First-principles data

crystal, symmetry, case, theory, remark, result, observed
hexagonal HCoOCl, "P6₃mc, hexagonal", ↑↓↑↓ spin order, DFT-LDA, -, calculated electronic band gap 0.00 eV, -
triclinic C₁₀H₂₄Cu₂N₄O₈, "P-1, triclinic", -, r2SCAN+D3(BJ), not the ground state, lowest optical phonon frequency at Γ (imaginary shown as negative) 54.57 1/cm, -
tetragonal Sr₂BiI, "P4/mmm, tetragonal", -, GGA-PBEsol, -, G_H 15.47 GPa; Young's modulus E in the Hill approximation 39.18 GPa; C11 41.83 GPa; C12 28.27 GPa; C13 6.28 GPa; C33 89.38 GPa, -
orthorhombic Ni₂Co₅Cu, "Cmmm, orthorhombic", -, HSE, -, density of states N(E) averaged over approximately E_F ± 0.2 eV 0.265 states/eV per atom; degree of spin polarisation around E_F -24.31 %; maximum spin magnetic moment on a single atom 2.068 μ_B, -
monoclinic Co₂NiPd, "P2₁/m, monoclinic", using the Co₂NiCu cell parameters, GGA-PBEsol, -, average nearest-neighbour interatomic distance 2.403 Å; average distance from the Pd site to its 12 nearest neighbors 2.483 Å, -
tetragonal La₂Pd₄Al₃Si, "P-4m2, tetragonal", -, optB88-vdW, -, calculated electronic band gap 0.00 eV, -
V4Mo3Cu, P4/mmm, -, TPSS, -, density of states N(E) averaged over approximately E_F ± 0.2 eV 1.027 states/eV per atom, -
tetragonal RuCuZn₂, "P4/mmm, tetragonal", -, PET-OMAD-S (machine-learned potential), -, B_0 168 GPa, -
hexagonal CdTe, -, shear strain of +1.5% between the [0001] and [11-20] directions, GGA-PBEsol, -, reciprocal of the direction-averaged inverse hole effective mass 0.168 m₀; strain energy per atom 0.267 meV atom⁻¹; shear stress 0.177 GPa, unstrained CdTe (F-43m): hole mass 0.72 m_e
orthorhombic ordered YGa₂Sc₀.₅Al₀.₅N₄, "Amm2, orthorhombic", -, r²SCAN, -, absorption edge at α = 10 μm⁻¹ 3.493 eV; R(589 nm) 20.28 %; n(589 nm) 2.639; extinction coefficient κ (λ = 589 nm) 0.000; n(193 nm) 2.305; extinction coefficient κ (λ = 193 nm) 1.738, -
Cu5Pt7, P3m1, -, EAM (force field), -, lowest optical phonon frequency at Γ (imaginary shown as negative) 19.17 1/cm, -
10H-ZnS, P63mc, +1.5% shear strain between [11-20] and [1-100], HSE, -, calculated electronic band gap 3.38 eV, "unstrained ZnS (zincblende, F-43m): band gap 3.66 eV (300 K)"
cubic Sr₃CdO₄, "Pm-3m, cubic", -, HSE03, -, V/N 16.2 Å³ per atom, -
thortveitite-type Mg₂As₂O₇, -, "ε_[010] = -1%, uniaxial", GGA-PBEsol, -, average electron effective mass 0.40 m₀, -
laitakarite (Bi₄Se₃), "R-3m, rhombohedral", -, HSE06+D3(BJ), -, calculated electronic band gap 0.00 eV, -
orthorhombic MnCd₇SeTe₇, "Pmm2, orthorhombic", -, GGA-PBEsol, -, reciprocal of the direction-averaged inverse hole effective mass 0.138 m₀; maximum spin magnetic moment on a single atom 4.235 μ_B, -
monoclinic Sn₆Se₅, "C2/m, monoclinic", -, r²SCAN, -, mass density 6.083 g/cm^3; average nearest-neighbour interatomic distance 2.829 Å; lattice constant a 7.105 Å; b-axis lattice constant 13.20 Å; c-axis length 6.993 Å; β (conventional cell) 112.9 degrees, -
orthorhombic Ti₃Sn, "Cmcm, orthorhombic", under 8 GPa pressure, PET-OMAD-S (machine-learned potential), doubtful: it relaxed to a cell whose proportions differ from the given one's by over 8%, V/N 16.3 Å³ per atom, -
monoclinic In₂SSeTe, "Pm, monoclinic", -, HSE06+D3(BJ), -, calculated smallest direct gap 0.989 eV; reciprocal of the direction-averaged inverse hole effective mass 0.451 m₀, -
tetragonal Mg₄Ta₂Ni₃Pd₃, "P4/mmm, tetragonal", -, rev-vdW-DF2, -, enthalpy of formation -0.36 eV/atom, -
CaOsN3, Cmcm, -, DFT-LDA, doubtful: it includes the strain energy of another functional's geometry, enthalpy of formation -0.38 eV/atom, -
cubic Sn₃CdS₄, "Pm-3m, cubic", using the Sn₃ZnS₄ cell parameters, DFT-LDA, -, calculated electronic band gap 0.00 eV, -
tetragonal Cs₂SnBr₄I₂, "I4/mmm, tetragonal", -, GGA-PBEsol, -, C33 14.50 GPa; C44 7.66 GPa; Poisson's ratio (Hill) 0.281; v_L (polycrystal) 1.992 km/s; polycrystalline shear wave velocity 1.100 km/s; elastic-constant Debye temperature T_D 108.6 K, -
Zn5HgS4Se2, P3m1, -, SevenNet-0 (machine-learned potential), -, enthalpy of formation -0.65 eV/atom, -